Calculated properties

Compound & Space group & Method & Formation energy [eV/atom] \\
\hline
Sc$_{2}$ZnN & Cmcm, #63 & GGA-PBEsol & -1.21 \\
AgPd$_{5}$S$_{8}$ & F$\bar{4}$3m, #216 & r²SCAN & -0.28 \\
Sc2ZrC2 & R-3m & r²SCAN & -0.74 \\
Ag$_{2}$CuPSe$_{4}$ & I$\bar{4}$, #82 & r²SCAN & -0.17 \\
Ra$_{2}$Sb$_{2}$O$_{7}$ & P$\bar{1}$, #2 & r²SCAN & -2.04 \\
ScCo$_{6}$As$_{4}$ & P$\bar{6}$m2, #187 & r²SCAN & -0.34 \\
LiCaSi$_{2}$ & Pnma, #62 & r²SCAN & -0.45 \\
AgCd$_{2}$AlS$_{4}$ & I$\bar{4}$2m, #121 & r²SCAN & -0.87 \\